DFT results

We ran r2SCAN on Ba<sub>2</sub>Ag<sub>3</sub>AuZn<sub>4</sub> in P-4m2, tetragonal and found that its Fermi-level DOS projected onto Ba 5d orbitals (per eV per Ba atom) is 0.67, its Fermi-level DOS projected onto Ag 4d orbitals (per eV per Ag atom) is 0.029, its Fermi-level DOS projected onto Au 5d orbitals (per eV per Au atom) is 0.054 and its Fermi-level DOS projected onto Zn 3d orbitals (per eV per Zn atom) is 0.004. When YZnAl3 in I4mm is calculated with r2SCAN, the mean imaginary part of the interband dielectric function from 800 to 2500 nm is 41. When YFe in R-3m, rhombohedral is calculated with r²SCAN+rVV10, the volume-normalized absorption cross section of a small nanosphere in water (400–700 nm) is 15 μm²/μm³ and the volume-normalized absorption cross section of a small nanosphere in water (700–1350 nm) is 6.4 μm²/μm³. When ZrPtAl<sub>5</sub> in P4/mmm, tetragonal is calculated with r2SCAN, the ε<sub>2</sub> at 0.5 eV excluding the intraband (Drude) term is 42, the ε<sub>2</sub> at 0.75 eV excluding the intraband (Drude) term is 33, the ε<sub>2</sub> at 1 eV excluding the intraband (Drude) term is 20, the ε<sub>2</sub> at 1.25 eV excluding the intraband (Drude) term is 24, the ε<sub>2</sub> at 1.5 eV excluding the intraband (Drude) term is 20 and the ε<sub>2</sub> at 2 eV excluding the intraband (Drude) term is 17. When K3TcO2(CN)4 in P-1 is calculated with r²SCAN shifted to the HSE06 gap, the photon energy at which the direct absorption coefficient reaches 1 μm⁻¹ is 4.76 eV, the calculated absorption onset energy minus bandgap is 0.87 eV, the photon energy at which the direct absorption coefficient reaches 10 μm⁻¹ is 4.80 eV, the 589 nm absorption coefficient due to k-conserving transitions is 0.00 per μm and the theoretical maximum power conversion efficiency of a 0.5 μm thick solar cell from direct absorption is 0.0 %. We ran r2SCAN on Hf3Co8Ga in R3m and found that its shear modulus G is 57.0 GPa, its elastic modulus is 154 GPa, its transverse contraction ratio is 0.36, its theoretical density is 11.3 g/cm3, its bulk modulus −V(∂P/∂V) is 178 GPa and its universal anisotropy index A^U is 0.93. When PbCdGe<sub>2</sub>Cl<sub>8</sub> in P-1, triclinic is calculated with r²SCAN+rVV10, the mean Bader basin volume V<sub>Bader</sub> of Pb is 24.8 Å3, the mean Bader basin volume V<sub>Bader</sub> of Cd is 16.2 Å3, the mean Bader basin volume V<sub>Bader</sub> of Ge is 19.0 Å3 and the mean Bader basin volume V<sub>Bader</sub> of Cl is 31.1 Å3. We ran r2SCAN on MgAg<sub>3</sub>Ga<sub>2</sub> in Cmmm, orthorhombic and found that its hyperbolic bandwidth is 0.00 eV and its mean imaginary part of the interband dielectric function from 800 to 2500 nm is 35. We ran r2SCAN on YScCu<sub>2</sub>Ga<sub>2</sub> in P-3m1, trigonal and found that its Fermi-level DOS projected onto Y 4d orbitals (per eV per Y atom) is 0.63, its Fermi-level DOS projected onto Sc 3d orbitals (per eV per Sc atom) is 0.46, its Fermi-level DOS projected onto Cu 3d orbitals (per eV per Cu atom) is 0.099, its Fermi-level DOS projected onto Ga 4s orbitals (per eV per Ga atom) is 0.012 and its Fermi-level DOS projected onto Ga 4p orbitals (per eV per Ga atom) is 0.34. We ran r2SCAN on tetragonal Nd<sub>2</sub>MoO<sub>6</sub> in I4<sub>1</sub>/acd, tetragonal (remark: 4f levels left out) and found that its calculated minimum direct band gap is 3.02 eV. When monoclinic lithium sulfate is calculated with r2SCAN, the elastic tensor component C<sub>11</sub> is 70.7 GPa, the elastic tensor component C<sub>12</sub> is 35.2 GPa, the elastic tensor component C<sub>13</sub> is 21.4 GPa, the elastic tensor component C<sub>22</sub> is 78.7 GPa, the elastic tensor component C<sub>23</sub> is 27.4 GPa and the elastic tensor component C<sub>33</sub> is 55.9 GPa. When indium tantalate (InTaO<sub>4</sub>) in I4<sub>1</sub>md, tetragonal is calculated with r²SCAN shifted to the HSE06 gap, the RI at 589 nm (polarization ⊥ c) is 2.09 and the n<sub>c</sub>(589 nm) is 2.20.